Simulation summary

| crystal | case | method | remark | nuclear quadrupole coupling constant CQ of ⁴⁷Ti [MHz] |
|---|---|---|---|---|
| rutile titanium dioxide | fluorine incorporated on the oxygen sublattice (F_O), charge 0, spin 1/2, about Cs symmetry, nucleus: Ti with 5 O at 1.98 to 2.04 Å and 1 F at 2.08 Å, with the most spin | PBEsol on HSE06 geometries | not checked against measurements | -0.02 |